DFT results

When HgSbTeI (space group Cm) is calculated with HSE06, the smallest interatomic separation is 2.718 Å.
When silver(I) permanganate (space group P2_1/c) is calculated with r2SCAN, the smallest interatomic separation is 1.594 Å.
We ran r2SCAN on Pd5Te2 (space group C2/m) and found that its smallest interatomic separation is 2.681 Å.
When Ga3Al2P2Sb3 (space group Cm) is calculated with r2SCAN, the smallest interatomic separation is 2.375 Å.
We ran r2SCAN on Fe2Co3Ni4 (space group C2/m) and found that its smallest interatomic separation is 2.426 Å.
When ZrGa2Al3 (space group C2/c) is calculated with r2SCAN, the smallest interatomic separation is 2.595 Å.
When Rb2TeO2F4 (space group C2/m) is calculated with HSE06, the smallest interatomic separation is 1.796 Å.
We ran r2SCAN on Cu2InSeS2 (space group Cc) and found that its smallest interatomic separation is 2.261 Å.
When MgSnGe2O6 (space group C2/c) is calculated with HSE06, the smallest interatomic separation is 1.715 Å.
We ran HSE06 on LaScO3 (space group P21/m) and found that its smallest interatomic separation is 1.984 Å.
We ran HSE06 on nickel metasilicate (space group C2/c) and found that its smallest interatomic separation is 1.598 Å.
When GaAlPSb (space group Cm) is calculated with HSE06, the smallest interatomic separation is 2.372 Å.
When CsAuSe3 (space group C2/c) is calculated with HSE06, the smallest interatomic separation is 2.374 Å.
We ran HSE06 on InGa2PSb2 (space group Cm) and found that its smallest interatomic separation is 2.368 Å.
We ran r2SCAN on Mg2PdAu6 (space group C2/m) and found that its smallest interatomic separation is 2.776 Å.
When Rb2CaBr4 (space group C2/m) is calculated with HSE06, the smallest interatomic separation is 2.871 Å.
We ran r2SCAN on Ta2WMo6 (space group C2/m) and found that its smallest interatomic separation is 2.730 Å.
We ran HSE06 on MgY2Te4 (space group C2/m) and found that its smallest interatomic separation is 2.910 Å.
We ran r2SCAN on yttrium pentaphosphide (space group P2_1/m) and found that its smallest interatomic separation is 2.160 Å.
When Pd3Ni7 (space group C2/m) is calculated with r2SCAN, the smallest interatomic separation is 2.517 Å.
When niobium(IV) oxide (space group P2_1/c) is calculated with r2SCAN, the smallest interatomic separation is 1.923 Å.
When LaRhGe (space group C2/m) is calculated with r2SCAN, the smallest interatomic separation is 2.449 Å.
When ScHf5C6 (space group C2/m) is calculated with r2SCAN, the smallest interatomic separation is 2.295 Å.
When Sc3SiTe2 (space group C2/m) is calculated with r2SCAN, the smallest interatomic separation is 2.704 Å.